Crystal; Space group; Case; Theory; DOS near E_F (about ±0.4 eV) [states/eV per atom]
FeRh2Al3; P4/mmm; neutral Fe vacancy, 24-atom cell; DFT-HSE06; 0.162